Simulation summary

| formula | space group | functional | remark | formation energy from the elements [eV per atom] |
|---|---|---|---|---|
| HfSn3Zr4C2 | Fmmm | DFT-LDA | doubtful: it includes the strain energy of another functional's geometry | 0.07 |
| Hf4AuC2P | P-6m2 | PET-OMat-S (machine-learned potential) | - | -0.96 |